{"compound": "cubic ZnPb(1 1 0) surface", "space_group": "Pm-3m, cubic", "system": "15.5 Å thick film", "method": "WC", "surface formation energy [J/m²]": 0.56}
{"compound": "B1 zirconium mononitride(0 0 1) surface", "system": "15.9 Å thick film", "method": "optB88-vdW", "remark": "doubtful: it includes the strain energy of another functional's geometry", "surface formation energy [J/m²]": 1.75}
{"compound": "rhombohedral indium sulphide(0001) surface", "space_group": "R-3c, rhombohedral", "system": "6.0 Å thick film", "method": "PET-MAD-S 1.6 (machine-learned potential)", "surface formation energy [J/m²]": 0.34}
{"compound": "rhombohedral NiFe(10-10) surface", "space_group": "R-3m, rhombohedral", "system": "5.0 Å thick film", "method": "EAM (force field)", "surface formation energy [J/m²]": 1.79}